Simulation summary

r2SCAN meta-GGA run on α-quartz SiO2 in P3221, N on O's site next to S on O's site, charge +1, C1 symmetry, atom: the defect's N, with 1 S and 2 Si as neighbours finished: largest eigenvalue of the on-site force-constant matrix (all other atoms held fixed) = 40.3 eV/Å², self-force constant along the middle principal axis with the rest of the lattice frozen = 26.1 eV/Å², minimum principal value of the onsite force-constant tensor Φ_ii (all other atoms clamped) = 6.51 eV/Å²
r2SCAN meta-GGA run on 4H-SiC, (O_C–P_C) defect complex, 4H polytype, charge +1, C1 symmetry, atom: the defect's O, with 2 Si as neighbours finished: largest eigenvalue of the on-site force-constant matrix (all other atoms held fixed) = 36.3 eV/Å², self-force constant along the middle principal axis with the rest of the lattice frozen = 9.98 eV/Å², minimum principal value of the onsite force-constant tensor Φ_ii (all other atoms clamped) = 6.30 eV/Å²
r2SCAN meta-GGA run on ordered Hf0.5Zr0.5O2 in Pc, (C_O–Sr_Hf) defect complex, polar orthorhombic phase, Hf and Zr in alternate (001) planes, charge +4, at a 3-fold site of O, C1 symmetry, atom: the defect's C, with 3 O, 1 Sr, 1 Hf and 1 Zr as neighbours (remark: the structure changed as it relaxed) finished: largest eigenvalue of the on-site force-constant matrix (all other atoms held fixed) = 79.1 eV/Å², self-force constant along the middle principal axis with the rest of the lattice frozen = 68.9 eV/Å², minimum principal value of the onsite force-constant tensor Φ_ii (all other atoms clamped) = 26.1 eV/Å²
r2SCAN meta-GGA run on Si-I, (N_Si–O_i) defect complex, charge 0, C1 symmetry, atom: the defect's O, with 2 Si as neighbours finished: largest eigenvalue of the on-site force-constant matrix (all other atoms held fixed) = 55.2 eV/Å², self-force constant along the middle principal axis with the rest of the lattice frozen = 5.50 eV/Å², minimum principal value of the onsite force-constant tensor Φ_ii (all other atoms clamped) = 2.17 eV/Å²
r2SCAN meta-GGA run on wurtzite GaN in P63mc, Mg on Ga's site next to interstitial H, charge 0, Cs symmetry, atom: the defect's H, with 1 N as neighbours finished: largest eigenvalue of the on-site force-constant matrix (all other atoms held fixed) = 38.1 eV/Å², self-force constant along the middle principal axis with the rest of the lattice frozen = 3.76 eV/Å², minimum principal value of the onsite force-constant tensor Φ_ii (all other atoms clamped) = 3.56 eV/Å², decrease in harmonic zero-point energy on replacing hydrogen with deuterium = 92 meV
r2SCAN meta-GGA run on c-In2O3, (N_O–Si_In) defect complex, charge 0, C1 symmetry, atom: the defect's N, with 1 Si, 3 In and 1 O as neighbours (remark: the structure may be metastable in r2SCAN) finished: largest eigenvalue of the on-site force-constant matrix (all other atoms held fixed) = 32.4 eV/Å², self-force constant along the middle principal axis with the rest of the lattice frozen = 12.7 eV/Å², minimum principal value of the onsite force-constant tensor Φ_ii (all other atoms clamped) = 12.5 eV/Å²
r2SCAN meta-GGA run on α-Al2O3, (C_Al–C_O) defect complex, charge +3, C1 symmetry, atom: the defect's C with the longer distance to its nearest O, with 2 O, 1 C and 1 Al as neighbours (remark: the structure may be metastable in r2SCAN) finished: largest eigenvalue of the on-site force-constant matrix (all other atoms held fixed) = 42.9 eV/Å², self-force constant along the middle principal axis with the rest of the lattice frozen = 29.6 eV/Å², minimum principal value of the onsite force-constant tensor Φ_ii (all other atoms clamped) = 20.4 eV/Å²
r2SCAN meta-GGA run on monoclinic Ga2O3, C_i, charge +2, C1 symmetry, atom: the defect's C, with 2 O and 1 Ga as neighbours finished: largest eigenvalue of the on-site force-constant matrix (all other atoms held fixed) = 65.1 eV/Å², self-force constant along the middle principal axis with the rest of the lattice frozen = 53.0 eV/Å², minimum principal value of the onsite force-constant tensor Φ_ii (all other atoms clamped) = 9.23 eV/Å²
r2SCAN meta-GGA run on hexagonal BN, (C_B–C_N) defect complex, at the measured lattice, charge +1, C2v symmetry, atom: the defect's C nearest to C, with 1 C and 2 B as neighbours finished: largest eigenvalue of the on-site force-constant matrix (all other atoms held fixed) = 55.4 eV/Å², self-force constant along the middle principal axis with the rest of the lattice frozen = 53.0 eV/Å², minimum principal value of the onsite force-constant tensor Φ_ii (all other atoms clamped) = 10.0 eV/Å²
r2SCAN meta-GGA run on C in Fd-3m, N on C's site next to O on C's site, charge +1, C3v symmetry, atom: the defect's N, with 3 C as neighbours finished: largest eigenvalue of the on-site force-constant matrix (all other atoms held fixed) = 49.5 eV/Å², self-force constant along the middle principal axis with the rest of the lattice frozen = 47.8 eV/Å², minimum principal value of the onsite force-constant tensor Φ_ii (all other atoms clamped) = 31.4 eV/Å²
r2SCAN meta-GGA run on HfSiO4 in I41/amd, interstitial H, charge +1, C1 symmetry, atom: the defect's H, with 1 O and 1 Hf as neighbours finished: largest eigenvalue of the on-site force-constant matrix (all other atoms held fixed) = 35.5 eV/Å², self-force constant along the middle principal axis with the rest of the lattice frozen = 5.43 eV/Å², minimum principal value of the onsite force-constant tensor Φ_ii (all other atoms clamped) = 2.30 eV/Å², decrease in harmonic zero-point energy on replacing hydrogen with deuterium = 90 meV
r2SCAN meta-GGA run on baddeleyite-type HfO2, (V_O–H_i) defect complex, charge +1, at a 3-fold site of O, C1 symmetry, atom: the defect's H, with 3 Hf and 2 O as neighbours (remark: the H fills the vacancy) finished: largest eigenvalue of the on-site force-constant matrix (all other atoms held fixed) = 6.61 eV/Å², self-force constant along the middle principal axis with the rest of the lattice frozen = 4.44 eV/Å², minimum principal value of the onsite force-constant tensor Φ_ii (all other atoms clamped) = 2.10 eV/Å², decrease in harmonic zero-point energy on replacing hydrogen with deuterium = 57 meV
r2SCAN meta-GGA run on monoclinic ZrO2 in P2_1/c, (N_O–N_O) defect complex, charge +4, at a 3-fold site of O, C1 symmetry, atom: the other of the defect's two N, with 1 N and 2 Zr as neighbours finished: largest eigenvalue of the on-site force-constant matrix (all other atoms held fixed) = 132.4 eV/Å², self-force constant along the middle principal axis with the rest of the lattice frozen = 7.11 eV/Å², minimum principal value of the onsite force-constant tensor Φ_ii (all other atoms clamped) = 4.89 eV/Å²
r2SCAN meta-GGA run on Si2N2O in Cmc2_1, (F_O–N_O) defect complex, charge 0, Cs symmetry, atom: the defect's F, with 2 Si as neighbours finished: largest eigenvalue of the on-site force-constant matrix (all other atoms held fixed) = 15.4 eV/Å², self-force constant along the middle principal axis with the rest of the lattice frozen = 5.29 eV/Å², minimum principal value of the onsite force-constant tensor Φ_ii (all other atoms clamped) = 3.71 eV/Å²
r2SCAN meta-GGA run on zinc-blende GaAs in F-43m, interstitial O, charge 0, C1 symmetry, atom: the defect's O, with 1 As and 1 Ga as neighbours finished: largest eigenvalue of the on-site force-constant matrix (all other atoms held fixed) = 38.1 eV/Å², self-force constant along the middle principal axis with the rest of the lattice frozen = 6.92 eV/Å², minimum principal value of the onsite force-constant tensor Φ_ii (all other atoms clamped) = 0.45 eV/Å²
r2SCAN meta-GGA run on diamond-cubic Ge in Fd-3m, interstitial H next to interstitial O, at the measured lattice, charge +1, C2 symmetry, atom: the defect's O, with 1 H and 2 Ge as neighbours finished: largest eigenvalue of the on-site force-constant matrix (all other atoms held fixed) = 48.9 eV/Å², self-force constant along the middle principal axis with the rest of the lattice frozen = 25.9 eV/Å², minimum principal value of the onsite force-constant tensor Φ_ii (all other atoms clamped) = 0.73 eV/Å²